Calculated properties

PBEsol+DMFT run on Cr3Al2C2 in Cmmm, in the unit cell of Cr3Al2B2 finished: largest lasting moment of a d shell in the paramagnet = 2.106 μB, largest instantaneous moment of a d shell = 2.720 μB
OFR2 run on IrAg2Ni in I4/mmm (remark: doubtful: it includes the strain energy of another functional's geometry) finished: formation energy = 0.47 eV per atom
DFT-PBEsol run on LaTiFe2Ge2 in P-3m1 finished: volume = 16.8 Å³ per atom
DFT-PBEsol run on Ga2S3 in Cm, uniaxial strain ∥ [001]: +1.6% finished: electron effective mass = 0.30 electron masses